Crystal	Space group	Case	Method	Remark	Lattice parameter c [Å]	out-of-plane strain normal to (0001) [%]	measured
gamma-GaSe	R3m	+2% biaxial strain in the (0001) plane	r2SCAN+D3(BJ)	doubtful	23.72	-1.533	unstrained GaSe (rhombohedral, 12 atoms per hexagonal cell, R3m): a = 3.75, c = 23.91 Å (Se-rich, 52 to 53.5 at.% Se)